| Formula | Functional | Remark | Result |
|---|---|---|---|
| ZnO(0001)A (P6_3mc) grown on MoSe2(0001) (P6_3/mmc) | r²SCAN+rVV10 | - | work of separation 0.566 J/m²; shortest distance across 2.73 Å; interface dipole 0.510 eV |
| MoO3(100) (Pnma) grown on ZnSe(110) (F-43m) | r²SCAN+rVV10 | - | work of separation 0.277 J/m²; shortest distance across 2.15 Å; interface dipole 0.398 eV |
| CaWO4(001) (I4_1/a) grown on Gd2Ti2O7(100) (Fd-3m) | r²SCAN+rVV10 | - | work of separation 1.31 J/m²; shortest distance across 2.15 Å; interface dipole 0.310 eV |
| MgSiN2(010) (Pna2_1) grown on Ta3N5(110) (Cmcm) | r²SCAN+rVV10 | - | work of separation 2.00 J/m²; shortest distance across 1.73 Å; interface dipole -0.183 eV |
| Pnma SrZrO3(010) on P63/mmc CuAlO2(10-10) | r²SCAN+rVV10 | - | work of separation 1.16 J/m²; shortest distance across 1.90 Å; interface dipole -0.945 eV |
| Ti(10-10) (P6_3/mmc) grown on Cs2O(0001) (R-3m) | r²SCAN+rVV10 | this method failed a lab check: work of separation | work of separation 0.435 J/m² |
| Fm-3m Pt(100) on Fm-3m NaCl(100) | r²SCAN+rVV10 | this method failed a lab check: work of separation | work of separation 0.636 J/m² |
| GaAs(110) (F-43m) grown on Si(110) (Fd-3m) | r²SCAN+rVV10 | - | work of separation 2.58 J/m²; shortest distance across 2.36 Å; interface dipole -0.260 eV |